DFT results

Task: estimate the r2SCAN+rVV10 result for I-42d ZnSnAs2(110) on P31c Ge3N4(10-10).
Answer: W_sep 1.43 J/m^2, shortest interatomic distance across the interface 1.86 Å and interface dipole -0.27 eV

Q: What does r2SCAN+rVV10 give for AlTi4N3(0001) on top of MgB2(10-11)?
A: The W_sep is 4.07 J/m^2, the shortest interatomic distance across the interface is 2.18 Å and the ΔΦ (AlTi4N3 relative to MgB2) is 1.32 eV.